| compound | space group | measured | functional | remark | result |
|---|---|---|---|---|---|
| PbO2 | I41/amd | PbO2 (β, P42/mnm): optical gap = 1.7 eV | MS1 | - | computed bandgap energy 0.00 eV |
| FeRhSi2 | P4/mmm | - | MACE-MPA-0 (machine-learned potential) | - | E_form -0.48 eV/atom |
| BaPbCdO2Cl2 | Cm | - | SCAN+rVV10 | - | effective mass of electrons 0.88 mₑ |
| PdAlO2 | R-3m | - | SevenNet-0 (machine-learned potential) | without LO-TO splitting | highest-frequency Γ mode without LO–TO splitting 645 cm-1 |